Calculated properties

Crystal & Space group & Case & Functional & Result \\
\hline
cubic SrGeO₃ & Pm3̄m & - & DFT-HSE06 & κL along the highest-κL direction (BTE, HSE06, 300 K) 8.69 W m-1 K-1 \\
orthorhombic ZnAlRhO₄ & Imma & temperature: 300 & DFT-HSE06 & κL along the highest-κL direction (BTE, HSE06, 300 K) 49.18 W m-1 K-1; isotropic average of κl at 300 K in the absence of isotopic disorder (HSE06 Boltzmann transport calculation) 45.19 W m-1 K-1; Γ_4ph/Γ_total of heat-carrying modes (300 K, BTE, HSE06) 3.4 %; cutoff MFP giving half of the total lattice thermal conductivity at 300 K by the BTE with the HSE06 hybrid functional 187.9 nm; lattice thermal conductivity κa at 300 K (Boltzmann transport, HSE06 hybrid functional) 39.50 W m-1 K-1; lattice thermal conductivity along the b axis at 300 K from the Boltzmann transport equation with HSE06 49.18 W m-1 K-1 \\